With non-spin-polarized r2SCAN+rVV10//rev-vdW-DF2 in VASP, we obtain for the reaction Ti(CH3C(CH2)CH3)(CH3)Cl2* → Ti(CH3)Cl2* + CH3C(CH2)CH3* on Al3Ti(110) (remark: the same calculation in rev-vdW-DF2 missed its lab check; these minima needn't be the lowest) an ETS − E_min, with min the local minimum just before the transition state of 0.213 eV and a reverse barrier from the local minimum just after the transition state of 0.159 eV.
With non-spin-polarized r2SCAN+rVV10//rev-vdW-DF2 in VASP, we obtain for the loss of one H atom from adsorbed NHNH to the Rh(111) surface, leaving NHN* and H* (remark: the same calculation in rev-vdW-DF2 missed its lab check; these minima needn't be the lowest) an ETS − E_min, with min the local minimum just before the transition state of 0.888 eV and a reverse barrier from the local minimum just after the transition state of 0.992 eV.
Calculations on the reaction cyclo[CCCHCHCH]* → cyclo[CCCCHCH]* + H* on RuAl(100) with non-spin-polarized r2SCAN+rVV10//rev-vdW-DF2 in VASP (remark: the same calculation in rev-vdW-DF2 missed its lab check; these minima needn't be the lowest) yield an ETS − E_min, with min the local minimum just before the transition state of 1.457 eV and a reverse barrier from the local minimum just after the transition state of 0.520 eV.
Calculations on SiClF3* → SiF3* + Cl* on NiSi(111) with non-spin-polarized r2SCAN+rVV10//rev-vdW-DF2 in VASP (remark: the same calculation in rev-vdW-DF2 missed its lab check; these minima needn't be the lowest) yield an ETS − E_min, with min the local minimum just before the transition state of 0.476 eV and a reverse barrier from the local minimum just after the transition state of 1.425 eV.
Calculations on the surface reaction CH2CHC(O)CHCHCCH* + O* ⟶ CHCHC(O)CHCHCCH* + OH* on the Mo(110) slab with non-spin-polarized r2SCAN+rVV10//rev-vdW-DF2 in VASP (remark: the same calculation in rev-vdW-DF2 missed its lab check; these minima needn't be the lowest) yield an ETS − E_min, with min the local minimum just before the transition state of 1.252 eV and a reverse barrier from the local minimum just after the transition state of 0.388 eV.
With non-spin-polarized r2SCAN+rVV10//rev-vdW-DF2 in VASP, we obtain for the reaction CH3NC(CH2)NCH3* → CH3NC(CH2)NCH2* + H* on MnP-type RhSi(011) (remark: the same calculation in rev-vdW-DF2 missed its lab check; these minima needn't be the lowest) an ETS − E_min, with min the local minimum just before the transition state of 1.018 eV and a reverse barrier from the local minimum just after the transition state of 0.179 eV.
With non-spin-polarized r2SCAN+rVV10//rev-vdW-DF2 in VASP, we obtain for SiCl2N(CH3)2* → SiClN(CH3)2* + Cl* on PtSi(011) (remark: the same calculation in rev-vdW-DF2 missed its lab check; these minima needn't be the lowest) an ETS − E_min, with min the local minimum just before the transition state of 0.559 eV and a reverse barrier from the local minimum just after the transition state of 0.856 eV.
Calculations on the reaction SiH2Br* → SiH2* + Br* on tetragonal MoSi2(112) with non-spin-polarized r2SCAN+rVV10//rev-vdW-DF2 in VASP (remark: the same calculation in rev-vdW-DF2 missed its lab check; these minima needn't be the lowest) yield an ETS − E_min, with min the local minimum just before the transition state of 0.524 eV and a reverse barrier from the local minimum just after the transition state of 0.878 eV.
With non-spin-polarized r2SCAN+rVV10//rev-vdW-DF2 in VASP, we obtain for the reaction TaNF3* → TaNF2* + F* on ε-TaN(10-11) (remark: the same calculation in rev-vdW-DF2 missed its lab check; these minima needn't be the lowest) an ETS − E_min, with min the local minimum just before the transition state of 0.604 eV and a reverse barrier from the local minimum just after the transition state of 0.383 eV.
Calculations on the reaction chd* → cyclo[CH2CHCHCHCHCH]* + H* on C49-TiSi2(021) (chd: 1,3-cyclohexadiene) with non-spin-polarized r2SCAN+rVV10//rev-vdW-DF2 in VASP (remark: the same calculation in rev-vdW-DF2 missed its lab check; these minima needn't be the lowest) yield an ETS − E_min, with min the local minimum just before the transition state of 0.101 eV and a reverse barrier from the local minimum just after the transition state of 0.564 eV.
Calculations on SiH2CH3(a) → CH3(a) + SiH2(a) on the tungsten (110) surface with non-spin-polarized r2SCAN+rVV10//rev-vdW-DF2 in VASP (remark: the same calculation in rev-vdW-DF2 missed its lab check; these minima needn't be the lowest) yield an ETS − E_min, with min the local minimum just before the transition state of 0.319 eV and a reverse barrier from the local minimum just after the transition state of 0.911 eV.
Calculations on the loss of one O atom from adsorbed RuO(CH2CHCH2) to the Ru(0001) surface, leaving Ru(CH2CHCH2)* and O* with non-spin-polarized r2SCAN+rVV10//rev-vdW-DF2 (remark: the same calculation in rev-vdW-DF2 missed its lab check; these minima needn't be the lowest) yield an ETS − E_min, with min the local minimum just before the transition state of 0.211 eV and a reverse barrier from the local minimum just after the transition state of 0.422 eV.